First-principles data

## hydrogen interstitial (H_i) in a-In-Ga-Zn-O with In:Ga:Zn = 5:1:6, structure 1, 162 atoms per cell
r²SCAN + transition-state theory results
remark: a learned potential made the glass; the activation energy is too high, to judge by measurements
Arrhenius Ea of defect diffusivity D, charge +1, 100–400 °C: 1.07 eV
log10 of the pre-exponential factor of the diffusion coefficient in cm²/s, q = +1, from 100 to 400 °C: -1.4

## H at an interstitial site in amorphous In-Ga oxide (In:Ga = 1:2 at. ratio), structure 6, 180 atoms per cell
DD-PBE0 + transition-state theory with r²SCAN prefactors results
remark: a learned potential made the glass; the activation energy is too high, to judge by measurements
Arrhenius Ea of defect diffusivity D, charge +1, 100–400 °C: 1.20 eV
log10 of the pre-exponential factor of the diffusion coefficient in cm²/s, q = +1, from 100 to 400 °C: -1.4

## an O vacancy in amorphous In-Ga-Zn oxide (In:Ga:Zn = 1:4:1), 174-atom sample no. 5
HISS + transition-state theory with r²SCAN prefactors results
remark: a learned potential made the glass; not checked against measurements; the highest saddle's energy is only estimated
Arrhenius Ea of defect diffusivity D, charge +2, 100–400 °C: 1.90 eV
log10 of the pre-exponential factor of the diffusion coefficient in cm²/s, q = +2, from 100 to 400 °C: -0.5

## interstitial H in amorphous In-Ga-Zn oxide (In:Ga:Zn = 5:1:3), 168-atom sample no. 2
HISS + transition-state theory with r²SCAN prefactors results
remark: a learned potential made the glass; the activation energy is too high, to judge by measurements; the highest saddle's energy is only estimated
Arrhenius Ea of defect diffusivity D, charge +1, 100–400 °C: 1.71 eV
log10 of the pre-exponential factor of the diffusion coefficient in cm²/s, q = +1, from 100 to 400 °C: 0.2

## H interstitial defect in amorphous InGaZnO4, mean across samples
HSE06 + transition-state theory with r²SCAN prefactors results
remark: a learned potential made the glass; the activation energy is too high, to judge by measurements
Arrhenius Ea of defect diffusivity D, charge +1, 100–400 °C: 1.30 eV

## oxygen vacancy (V_O) in amorphous indium gallium zinc oxide with In:Ga:Zn = 1:2:1, mean across samples
HISS + transition-state theory with r²SCAN prefactors results
remark: a learned potential made the glass; not checked against measurements
Arrhenius Ea of defect diffusivity D, charge +2, 100–400 °C: 1.67 eV

## interstitial H in amorphous In-Ga oxide (In:Ga = 1:1), 180-atom sample no. 8
r²SCAN + transition-state theory results
remark: a learned potential made the glass; the activation energy is too high, to judge by measurements
Arrhenius Ea of defect diffusivity D, charge +1, 100–400 °C: 1.46 eV
log10 of the pre-exponential factor of the diffusion coefficient in cm²/s, q = +1, from 100 to 400 °C: -0.8

## O vacancy in a-Ga2O3, structure 1, 180 atoms per cell
HSE06 + transition-state theory with r²SCAN prefactors results
remark: a learned potential made the glass; not checked against measurements; the highest saddle's energy is only estimated
Arrhenius Ea of defect diffusivity D, charge +2, 100–400 °C: 2.03 eV
log10 of the pre-exponential factor of the diffusion coefficient in cm²/s, q = +2, from 100 to 400 °C: -0.4

## an O vacancy in amorphous Ga-Zn oxide (Ga:Zn = 2:1), 168-atom sample no. 8
DD-PBE0 + transition-state theory with r²SCAN prefactors results
remark: a learned potential made the glass; not checked against measurements; corrected for the glass's own relaxation
Arrhenius Ea of defect diffusivity D, charge +2, 100–400 °C: 1.44 eV
log10 of the pre-exponential factor of the diffusion coefficient in cm²/s, q = +2, from 100 to 400 °C: -2.4

## interstitial H in amorphous In-Zn oxide (In:Zn = 2:1), 168-atom sample no. 6
HISS + transition-state theory with r²SCAN prefactors results
remark: a learned potential made the glass; the activation energy is too high, to judge by measurements
Arrhenius Ea of defect diffusivity D, charge +1, 100–400 °C: 1.01 eV
log10 of the pre-exponential factor of the diffusion coefficient in cm²/s, q = +1, from 100 to 400 °C: -2.1

## hydrogen interstitial (H_i) in a-In-Ga-Zn-O with In:Ga:Zn = 4:2:3, structure 6, 168 atoms per cell
HSE06 (relaxed in HSE06) + transition-state theory with r²SCAN prefactors results
remark: a learned potential made the glass; the activation energy is too high, to judge by measurements
Arrhenius Ea of defect diffusivity D, charge +1, 100–400 °C: 1.18 eV
log10 of the pre-exponential factor of the diffusion coefficient in cm²/s, q = +1, from 100 to 400 °C: -1.1

## oxygen vacancy in amorphous mixed In–Zn oxide, metal ratio In:Zn = 1:3, structure 3, 153 atoms per cell
HSE06 (relaxed in HSE06) + transition-state theory with r²SCAN prefactors results
remark: a learned potential made the glass; not checked against measurements; the highest saddle's energy is only estimated
Arrhenius Ea of defect diffusivity D, charge +2, 100–400 °C: 1.66 eV
log10 of the pre-exponential factor of the diffusion coefficient in cm²/s, q = +2, from 100 to 400 °C: -1.2

## oxygen vacancy (V_O) in amorphous indium gallium zinc oxide with In:Ga:Zn = 4:1:1, structure 2, 174 atoms per cell
DD-PBE0 + transition-state theory with r²SCAN prefactors results
remark: a learned potential made the glass; not checked against measurements; the highest saddle's energy is only estimated; corrected for the glass's own relaxation
Arrhenius Ea of defect diffusivity D, charge +2, 100–400 °C: 1.49 eV
log10 of the pre-exponential factor of the diffusion coefficient in cm²/s, q = +2, from 100 to 400 °C: -1.6

## an O vacancy in amorphous In-Ga-Zn oxide (In:Ga:Zn = 1:3:2), 168-atom sample no. 3
HSE06 + transition-state theory with r²SCAN prefactors results
remark: a learned potential made the glass; not checked against measurements
Arrhenius Ea of defect diffusivity D, charge +2, 100–400 °C: 1.25 eV
log10 of the pre-exponential factor of the diffusion coefficient in cm²/s, q = +2, from 100 to 400 °C: -1.9

## oxygen vacancy in amorphous mixed In–Zn oxide, metal ratio In:Zn = 5:1, structure 6, 174 atoms per cell
r²SCAN + transition-state theory results
remark: a learned potential made the glass; not checked against measurements
Arrhenius Ea of defect diffusivity D, charge +2, 100–400 °C: 1.26 eV
log10 of the pre-exponential factor of the diffusion coefficient in cm²/s, q = +2, from 100 to 400 °C: -0.8

## an O vacancy in amorphous In-Ga-Zn oxide (In:Ga:Zn = 2:1:3), 162-atom sample no. 6
HISS + transition-state theory with r²SCAN prefactors results
remark: a learned potential made the glass; not checked against measurements; the highest saddle's energy is only estimated
Arrhenius Ea of defect diffusivity D, charge +2, 100–400 °C: 1.49 eV
log10 of the pre-exponential factor of the diffusion coefficient in cm²/s, q = +2, from 100 to 400 °C: -2.0

## oxygen vacancy (V_O) in amorphous indium gallium zinc oxide with In:Ga:Zn = 1:3:6, structure 7, 154 atoms per cell
HISS + transition-state theory with r²SCAN prefactors results
remark: a learned potential made the glass; not checked against measurements
Arrhenius Ea of defect diffusivity D, charge +2, 100–400 °C: 2.08 eV
log10 of the pre-exponential factor of the diffusion coefficient in cm²/s, q = +2, from 100 to 400 °C: -1.8

## interstitial H in amorphous In-Ga-Zn oxide (In:Ga:Zn = 3:1:1), 168-atom sample no. 1
HSE06 (relaxed in HSE06) + transition-state theory with r²SCAN prefactors results
remark: a learned potential made the glass; the activation energy is too high, to judge by measurements
Arrhenius Ea of defect diffusivity D, charge +1, 100–400 °C: 1.24 eV
log10 of the pre-exponential factor of the diffusion coefficient in cm²/s, q = +1, from 100 to 400 °C: -1.4

## oxygen vacancy in amorphous mixed In–Zn oxide, metal ratio In:Zn = 1:5, structure 4, 150 atoms per cell
HISS + transition-state theory with r²SCAN prefactors results
remark: a learned potential made the glass; not checked against measurements; the highest saddle's energy is only estimated
Arrhenius Ea of defect diffusivity D, charge +2, 100–400 °C: 1.27 eV
log10 of the pre-exponential factor of the diffusion coefficient in cm²/s, q = +2, from 100 to 400 °C: -0.8

## hydrogen interstitial (H_i) in a-In-Ga-Zn-O with In:Ga:Zn = 1:1:2, mean across samples
r²SCAN + transition-state theory results
remark: a learned potential made the glass; the activation energy is too high, to judge by measurements
Arrhenius Ea of defect diffusivity D, charge +1, 100–400 °C: 1.15 eV

## interstitial H in amorphous In-Ga oxide (In:Ga = 3:1), 180-atom sample no. 1
HISS + transition-state theory with r²SCAN prefactors results
remark: a learned potential made the glass; the activation energy is too high, to judge by measurements; the highest saddle's energy is only estimated
Arrhenius Ea of defect diffusivity D, charge +1, 100–400 °C: 1.33 eV
log10 of the pre-exponential factor of the diffusion coefficient in cm²/s, q = +1, from 100 to 400 °C: -0.9

## hydrogen interstitial (H_i) in a-In-Ga-Zn-O with In:Ga:Zn = 2:3:1, structure 5, 174 atoms per cell
HSE06 (relaxed in HSE06) + transition-state theory with r²SCAN prefactors results
remark: a learned potential made the glass; the activation energy is too high, to judge by measurements
Arrhenius Ea of defect diffusivity D, charge +1, 100–400 °C: 1.58 eV
log10 of the pre-exponential factor of the diffusion coefficient in cm²/s, q = +1, from 100 to 400 °C: -1.1

## oxygen vacancy (V_O) in amorphous indium gallium zinc oxide with In:Ga:Zn = 1:1:4, structure 5, 156 atoms per cell
DD-PBE0 + transition-state theory with r²SCAN prefactors results
remark: a learned potential made the glass; not checked against measurements; the highest saddle's energy is only estimated; corrected for the glass's own relaxation
Arrhenius Ea of defect diffusivity D, charge +2, 100–400 °C: 1.39 eV
log10 of the pre-exponential factor of the diffusion coefficient in cm²/s, q = +2, from 100 to 400 °C: -1.5

## H at an interstitial site in amorphous Ga-Zn oxide (Ga:Zn = 1:1 at. ratio), structure 2, 162 atoms per cell
HSE06 (relaxed in HSE06) + transition-state theory with r²SCAN prefactors results
remark: a learned potential made the glass; the activation energy is too high, to judge by measurements
Arrhenius Ea of defect diffusivity D, charge +1, 100–400 °C: 1.14 eV
log10 of the pre-exponential factor of the diffusion coefficient in cm²/s, q = +1, from 100 to 400 °C: -1.2